Calculated properties

| formula | space group | theory | result | measured |
|---|---|---|---|---|
| Tb3InSb4 | Pm-3m | r2SCAN+rVV10 | density 7.52 g/cm^3; energy relative to competing phases 118 meV/atom; density of states at the Fermi level 0.28 per eV per atom | - |
| Sc5Si3 | P6_3/mcm | PBE | density 3.26 g/cm^3; energy relative to competing phases -107 meV/atom; E_coh per atom 5.06 eV atom⁻¹; density of states at the Fermi level 0.69 per eV per atom | density 3.299 g/cm³ (X-ray) |
| LaMgNSe | P3m1 | r²SCAN | density 4.87 g/cm^3; energy relative to competing phases 70 meV/atom; E_coh per atom 4.85 eV atom⁻¹ | - |
| LuPt2Au | I4/mmm | r²SCAN | density 18.10 g/cm^3; E_coh per atom 5.73 eV atom⁻¹; density of states at the Fermi level 0.304 per eV per atom | - |
| Li5VO2F4 | P-3m1 | r2SCAN+U | density 3.21 g/cm^3; energy relative to competing phases 4 meV/atom | - |
| HoNbC2 | Fd-3m | r²SCAN | density 8.95 g/cm^3; energy relative to competing phases -8 meV/atom; density of states at the Fermi level 0.15 per eV per atom | - |
| Ca2N | R-3m | r²SCAN | density 2.17 g/cm^3; energy relative to competing phases -80 meV/atom; E_coh per atom 3.88 eV atom⁻¹; density of states at the Fermi level 0.26 per eV per atom | - |
| TaSi | P2_13 | r²SCAN | density 11.00 g/cm^3; energy relative to competing phases 118 meV/atom; E_coh per atom 6.77 eV atom⁻¹; density of states at the Fermi level 0.30 per eV per atom | - |
| SrGa4O7 | C2/c | r²SCAN | density 4.65 g/cm^3; energy relative to competing phases 4 meV/atom; E_coh per atom 5.06 eV atom⁻¹ | - |
| ordered GeI0.5Cl1.5 | Cm | r²SCAN | density 2.91 g/cm^3; energy relative to competing phases 26 meV/atom; E_coh per atom 2.89 eV atom⁻¹ | - |
| Ti5ON4 | I4/m | PBEsol | density 5.53 g/cm^3; density of states at the Fermi level 0.36 per eV per atom | - |
| Na3Dy2(BO3)3 | C2 | r²SCAN | density 5.06 g/cm^3; energy relative to competing phases 10 meV/atom | - |
| Sr3SbAs | R-3 | r²SCAN | density 3.75 g/cm^3; energy relative to competing phases 58 meV/atom; E_coh per atom 3.40 eV atom⁻¹ | - |
| Zr5Al4 | P6_3/mcm | r²SCAN | density 5.24 g/cm^3; energy relative to competing phases 64 meV/atom; E_coh per atom 5.21 eV atom⁻¹; density of states at the Fermi level 0.68 per eV per atom | - |
| SrAu | Pm-3m | r²SCAN | density 8.56 g/cm^3; energy relative to competing phases 59 meV/atom; E_coh per atom 3.37 eV atom⁻¹; density of states at the Fermi level 0.68 per eV per atom | - |
| Li4MgS3 | R-3m | r²SCAN | density 1.95 g/cm^3; E_coh per atom 3.64 eV atom⁻¹ | - |